crystal; symmetry; theory; volume per atom [Å^3/atom]
K2NbTe3O12; R-3m; r2SCAN meta-GGA; 15.1